First-principles data

| Compound | Space group | Method | Result |
|---|---|---|---|
| Ti<sub>2</sub>Co<sub>2</sub>Zn | P4/mbm, No. 127 | r2SCAN | largest sphere-integrated spin magnetic moment 0.74 μB; average spin splitting in the highest 1 eV of occupied states 0.056 eV; mean spin-splitting energy over the first 1 eV of the unoccupied bands 0.057 eV; largest transport spin polarization 21 %; energy of the lowest competing magnetic order relative to the lowest altermagnetic order 6.2 meV per magnetic atom |
| TiMn2Al5 | I4/mmm | r2SCAN | volume dependence of the magnetic moment, ∂ln m/∂ln V 1.21; modulus of hydrostatic compression 112 GPa |